First-principles data

Calculations on a supported Au6 cluster on low-cristobalite SiO₂(101) covered with OSiMe3 at 2.4 groups/nm² and OH at 2.4 groups/nm² (lowest form found, unreacted with the surface) with PBEsol (remark: the same calculation in r2SCAN+rVV10 missed its lab check; may include a change of the surface itself; an atom lies within the surface) yield an energy per atom relative to the bulk metal of 1.39 eV, a binding energy per atom against free atoms (positive if bound) of 2.35 eV, an energy to split into adsorbed clusters of 4 and 2 atoms of 1.37 eV and an energy to split into adsorbed clusters of 3 and 3 atoms of 3.15 eV.